According to hybrid DFT (HSE06), Mg₄Rh₃Cu(100) [I4/mmm] (4.4 Å slab) (remark: doubtful) has a workfunction of 3.9 eV.

At the DFT-PBEsol level, the (001) surface of Y2SiS [I41/amd] (11.3 Å film) shows a workfunction of 3.9 eV.

At the DFT (r2SCAN) level, a (11-20) film of TiAuAl (about 9 Å thick, with Cd for the outermost Al) shows a workfunction of 4.7 eV.

At the DFT-PBEsol level, Pt₃S₂Se₂Te₂(110) [C2/m] (11.0 Å slab) shows a workfunction of 5.3 eV.

At the BLYP level, LaInO(100) [P4/nmm] (10.1 Å slab) shows a workfunction of 2.0 eV.

According to DFT (r2SCAN), ordered Hf₀.₇₅Ti₀.₂₅As(112̄0) [P3m1] (3.7 Å slab) (remark: doubtful) has a workfunction of 4.7 eV.

According to DFT (LDA), ZrNi₄P₂(001) [P4₂/mnm] (8.9 Å slab) has a workfunction of 4.7 eV.

At the TM level, ScIrAl₂(001) [Cmcm] (14.0 Å slab) shows a workfunction of 4.0 eV.

According to MS-B86bl, the (110) surface of MgPtPdGe [F-43m] (6.6 Å film) has a workfunction of 4.3 eV.

According to DFT (r2SCAN), the (110) surface of HfAg4Zn5 [P4/mmm] (6.5 Å film) has a workfunction of 4.4 eV.

At the hybrid DFT (HSE06) level, the (110) surface of TiAgZnIn [P4mm] (8.4 Å film) shows a workfunction of 4.2 eV.

At the SCAN+rVV10 level, the (10-10) surface of Ag3In [P63/mmc] (10.2 Å film) shows a workfunction of 4.4 eV.

At the DFT-PBEsol level, CsRhSe₂(112̄0) [R3m] (3.9 Å slab) shows a workfunction of 3.0 eV.

At the DFT-PBEsol level, the (100) surface of Nb6VPd [I4/mmm] (9.1 Å film) shows a workfunction of 4.4 eV.

According to DFT (r2SCAN), Ag₂Cu₃(110) [P4/mmm] (7.9 Å slab) has a workfunction of 4.4 eV.

According to HISS, Pt₅NiGeSi₂(100) [I4̄m2] (5.8 Å slab) (remark: doubtful: the cell's symmetry or starting geometry may have kept it from a lower structure) has a workfunction of 5.0 eV.